polar orthorhombic (Pca21) ZrO2 with In on 6.25% of the cation sites and compensating vacancies on 1.56% of the O sites, (001) film at -2% biaxial strain, one quasi-random Zr30In2O63 cell; r2SCAN+rVV10; volume per cation site 33.16 Å³; average polar anion displacement relative to the fluorite structure 0.282 Å; in-plane film stress, averaged over the two in-plane directions (tensile > 0) -9.5 GPa
zincblende GaAs (F-43m, cubic), point defect Bi(As), using elemental reference phases for the atomic chemical potentials; DFT-HSE06 (remark: not checked against measurements); formation energy with the Fermi level at midgap 1.34 eV; preferred defect charge q with the electron chemical potential at mid-gap 0.00 e; formation energy at the VBM for charge state 0 1.34 eV
a free-standing (001) film of 4 cation layers cut from polar orthorhombic (Pca21) ZrO2, polar axis c, in-plane lattice relaxed, with areas as cut, bare, faces named by its polarization as cut; r2SCAN+rVV10 (remark: not checked against measurements; the film left that phase as it relaxed, and what it became depends on the search); layer-averaged cation Bader charge (cation layer 1, numbered from the positive face of the polarisation) 2.62 e; layer-averaged cation Bader charge (cation layer 2, numbered from the positive face of the polarisation) 2.65 e; layer-averaged cation Bader charge (cation layer 3, numbered from the positive face of the polarisation) 2.65 e; layer-averaged cation Bader charge (cation layer 4, numbered from the positive face of the polarisation) 2.62 e
a-In–Ga–Zn–O with cation ratio In:Ga:Zn = 1:2:1, O atom (bonded to 2 In and 2 Zn; 3.65 Å from the defect) at an O vacancy (charge +2; the missing O was bonded to 1 In, 1 Ga and 1 Zn; nearest metals Zn at 2.1 Å, Ga at 2.7 Å, In at 2.9 Å, Zn at 3.4 Å and Ga at 3.5 Å); DFT-r2SCAN (remark: such values missed their lab check; a learned potential made the glass; includes a lasting rearrangement of the glass); NQCC C_Q for ¹⁷O 1.38 MHz; electric-field-gradient (EFG) asymmetry η 0.70
N–O bond cleavage in adsorbed NO on Ru(10-11), leaving N* and O*; rev-vdW-DF2 (remark: not checked against measurements); reaction energy E_rxn, non-interacting separate adsorbates -2.21 eV
YPd2Ga (Pnma, orthorhombic), r2SCAN-relaxed structure, c < b < a; r2SCAN + Boltzmann transport with a constant mean free path (remark: not checked against measurements); orbital MR (B ⊥ I, Bλ = 100 T nm, three-axis average) 2.9 %; orbital MR (B ⊥ I, Bλ = 1000 T nm, three-axis average) 63 %; longitudinal orbital magnetoresistance Δρ/ρ at Bℓ = 100 T nm, averaged over three axes 1.6 %; longitudinal orbital magnetoresistance Δρ/ρ at Bℓ = 1000 T nm, averaged over three axes 27 %
SiO2 on Si(001) (model 2), O atom (bonded to 1 H at 0.96 Å and 1 Si at 1.61 Å with an angle of 124°; 3.3 Å into the amorphous SiO2 from the interface) in a stack; DFT-HSE06 (remark: one small model of the interface); ground-state O partial charge from intrinsic atomic orbitals -0.86 e
Ge-Ge bond cleavage in GeHF2-GeH3 (a cluster model of germanium) by HF2⁻ in aqueous solution, explicit solvation by 3 further H2O, 1 mol dm⁻³ etchant, by an associative mechanism; LC-ωPBE-D3(BJ)/SMD//B3LYP-D4 (remark: this method missed its lab check); product-complex free energy at 25 °C, referenced to the free reactants 2.1 kJ/mol
zinc-blende InP (F-43m), Ba on In's site; DD-RSH-CAM (remark: this method missed its lab check); highest stable charge state 1 e; lowest thermodynamically stable charge state -1 e
amorphous-phase Si2N2O, reaction Si-O + H2 → Si-H + H-O of one molecule with one Si-O bond, at one 1.68 Å bond selected for a low product energy, attacked Si coordinated by 3 O and 1 N, leaving O by 2 Si, Si–O–Si angle 89°; PBE0-D3(BJ) on r2SCAN+rVV10 geometries (remark: the same calculation in r2SCAN+rVV10 missed its lab check on reaction energies; a learned potential made the glass; other bonds change too); overall reaction energy from the free gas molecule and guest-free glass to the product (negative if downhill) -0.23 eV
F adsorbed on clean Mo(100), coverage 30.3 nm⁻², removal of one surface atom as MoF4(g), 0.79 nm^2 surface supercell; r2SCAN+rVV10 (remark: not checked against measurements; a rebuilt layer, which a real surface needn't reach; an upper bound; its electronic state is in doubt; r2SCAN+rVV10's magnetism here may be an artefact); energy of removal at the most favourable site found, using surface ligands where any are needed 2.74 eV
dissociation of gaseous In(CF3)2 into In(CF3) and CF3; PBE0-D3(BJ)//ωB97X-D3(BJ) (remark: not checked against measurements); bond dissociation energy (BDE) at 0 K 0.84 eV
amorphous In-Zn oxide (In:Zn = 1:2), In atom (neighbours O at 2.08, 2.12, 2.14, 2.17 and 2.18 Å; nearest metal Zn at 3.05 Å; 5.16 Å from the defect) at an O vacancy (charge +1; the missing O was bonded to 3 Zn; nearest metals Zn at 1.7 Å, Zn at 1.8 Å, Zn at 2.1 Å, Zn at 2.9 Å and Zn at 3.2 Å); LAK on r2SCAN geometries (remark: a learned potential made the glass; it may ionize in a larger cell; this form is never the stable one in HSE06); s-channel spin population in the atom's projector augmented-wave sphere 0.003 electrons; p component of the local spin magnetization in the PAW sphere 0.003 electrons; d contribution to the atomic spin moment inside the PAW sphere 0.001 electrons
MoCl5 adsorbed on β-Si3N4(0001) with 6.0 OH and 6.0 NH per nm², coverage 0.67 per nm², intact; RPBE-D3//r2SCAN+rVV10 (remark: not checked against measurements; the surface is metastable, as it has a lower form; a bond of the surface opens); adsorbate binding energy E_b (more negative = stronger binding) -1.12 eV
Ti–O bond cleavage in Ti(OH)3-OTi(OH)3 (a cluster model of TiO2) by HF together with H3O⁺ in aqueous solution, via initial addition of the incoming ligand to the metal, 1 M etchant as a preformed complex, 3 added explicit waters; PBE0-D3(BJ)/SMD//B3LYP-D4 (remark: this method missed its lab check; the metal has fewer neighbors than in many solids, so may react far more easily than its film; the metal may hold too few waters; ωB97M-V's barriers on metals are below measured ones; forms with a further bridge, which can be much lower, were left out); effective activation Gibbs energy at 25 °C (maximum rise above the lowest preceding minimum, reactants included) 47.6 kJ/mol; log10 of the Eyring rate constant per bond (s⁻¹) at 25 °C and 1 M preassociated etchant 4.5
NiHg4 (Im-3m, cubic), geometry optimized at the r²SCAN level; DFT-PBEsol; resistivity–mean free path product, constant-λ approximation 24.7 ×10⁻¹⁶ Ω m²
InGaZnO4 with an amorphous structure, Zn atom (bonded to 4 O; 3.58 Å from the defect) at an O vacancy holding one H (charge +1; as H on metal; the missing O was bonded to 1 Ga and 2 Zn; nearest metals Ga at 1.7 Å, Zn at 2.2 Å, Zn at 2.3 Å, Ga at 3.2 Å and Ga at 3.4 Å); HSE06 on r2SCAN geometries (remark: such values missed their lab check; a learned potential made the glass); ⁶⁷Zn quadrupolar coupling constant C_Q 31.6 MHz
samarium-doped tetragonal HfO2 (space group P42/nmc) with Sm on 18.8% of its cation sites and compensating vacancies on 4.69% of its O sites, stress-free, Hf26Sm6O61 SQS supercell, one configuration; DFT-HSE06 (remark: not checked against measurements; the tetragonal cell is distorted, and is tetragonal only on average; nearer to cubic than to tetragonal; 4f levels left out); calculated E_gap (counting any defect levels) 5.74 eV
a-In–Ga–Zn–O with cation ratio In:Ga:Zn = 1:1:4, O atom (bonded to 1 In and 2 Zn; to 1 In and 3 Zn without the defect; 3.76 Å from the defect) at interstitial H (charge +1; as a hydroxyl; nearest metals Zn at 2.5 Å, In at 2.6 Å, Ga at 2.7 Å, In at 2.8 Å and Zn at 2.9 Å); HSE06 on r2SCAN geometries (remark: such values missed their lab check; a learned potential made the glass); NQCC C_Q for ¹⁷O 5.65 MHz
reaction MoF* → Mo* + F* on Mo/N-terminated β-Mo2N(001); RPBE//rev-vdW-DF2 (remark: this method puts whole depositions too far uphill); reaction energy E_rxn, non-interacting separate adsorbates 0.84 eV
gas-phase reaction Si2H6 → SiH3 + SiH3; ωB97M(2)//PBE0-D3(BJ); bond dissociation enthalpy, ΔH_298 321.1 kJ/mol
amorphous In-Ga-O with In:Ga = 1:1, In atom (with a share of the trapped electrons; neighbours O at 2.20, 2.21, 2.24, 2.40 and 2.54 Å; nearest metal Ga at 2.70 Å; 1.65 Å from the defect) at an O vacancy (charge 0; the missing O was bonded to 1 In and 2 Ga; nearest metals Ga at 1.6 Å, In at 1.6 Å, Ga at 2.7 Å, Ga at 3.0 Å and In at 3.2 Å); DFT-r2SCAN (remark: not checked against measurements; a learned potential made the glass; with the core hole its sign may differ); initial-state contribution to the In 1s binding energy shift from the average over In atoms in the defect-free film 0.20 eV; initial-state ΔBE(In 1s) vs. the same atom without the defect 0.29 eV
isolated neutral B–Cu atom pair, spin treatment: unrestricted, state: lowest found; scalar-relativistic ωB97M-V (remark: unlike r2SCAN's); N↑ − N↓ at 1.3 Å separation 0.00; N↑ − N↓ at 1.4 Å separation 0.00
amorphous AlOF model, reaction Al* + TMEDA(g) → Al(TMEDA)* (TMEDA = tetramethylethylenediamine) at a top Al atom (originally bonded to 4 F and 2 O), reconstructed surface, 1.39 nm² cell; RPBE//r2SCAN+rVV10 (remark: not checked against measurements; a state may be metastable; one site of one small amorphous model); energy change on ligand uptake 0.57 eV